First-principles data

Compound	Symmetry	System	Method	Remark	Result
SrZnC2N4	P21/m	C-site Al (site 1 of 2), 1 in 8	DFT-PBEsol	-	substitution energy 3.1 eV
FePt4Ni4	I4/mmm	(110) slab, 11.1 Å film	DFT-r2SCAN	-	density of states within about 0.2 eV of the Fermi level 0.794 states/eV per atom; spin polarisation near the Fermi level -59.95 %; largest spin moment on one atom 3.351 μB
GaAl3As2Sb2	P-4m2	neutral native Ga interstitial, 32-atom cell, from the pure elements	r²SCAN+SOC	doubtful: it includes the strain energy of another functional's geometry	defect formation energy 2.5 eV
Ca	-	(0001) film, about 13 Å thick	DFT (LDA)	-	density of states within about 0.2 eV of the Fermi level 1.532 states/eV per atom
Zr8Bi	I4/mmm	neutral native Bi interstitial, 27-atom cell, Zr-rich	r²SCAN+SOC	doubtful: it includes the strain energy of another functional's geometry	defect formation energy 4.4 eV
Ni10Sn3	P63/m	Sn-site In, 1 in 6	optB88-vdW	doubtful: it includes the strain energy of another functional's geometry	substitution energy 0.3 eV
ZrBrCl	-	neutral Br-on-Cl antisite in a sheet, 36-atom cell, from the pure elements	DFT-r2SCAN	-	defect formation energy 0.4 eV
GeP	R3m	freestanding sheet, 1 layer	HSE06+D3(BJ)	-	electron affinity 4.1 eV